First-principles data

Compound, Space group, Case, Method, Remark, Result
D019 WIr3, -, -, r2SCAN-L, doubtful, DOS within ~0.2 eV of E_F 0.563 states/eV per atom
L21 TaFe2Al, -, -, MS2, -, calculated smallest valence-to-conduction band gap at the same k-point 1.002 eV
RbNa2H3 (rubidium sodium hydride), Immm, +1.5% uniaxial strain parallel to [001], DFT-PBEsol, -, lowest optical-branch frequency at the BZ center (negative for an imaginary mode) 72.76 cm-1
Ti3Te5Se, R3, -, HSE06+D3(BJ), -, cell volume per atom 23.9 A^3/atom
ordered Zr3Se0.5S1.5, Amm2, -, r2SCAN+rVV10, -, E_form -1.43 eV atom⁻¹
Ta2W4Ti intermetallic, R-3m, -, PET-MAD-S 1.6 (machine-learned potential), -, incompressibility 189 GPa
HfRhBi intermetallic, F-43m, -, SevenNet-l3i5+D3(BJ) (machine-learned potential), -, G_VRH 35.13 GPa; Young's modulus (Voigt–Reuss–Hill average) 97.51 GPa; second-order elastic constant C11 190.6 GPa; second-order elastic constant C12 122.1 GPa; second-order elastic constant C44 35.74 GPa; ν_VRH 0.388
Sr4Te3 (strontium telluride), R-3m, pressurized to 2 GPa, r2SCAN-L, -, calculated bandgap energy 0.00 eV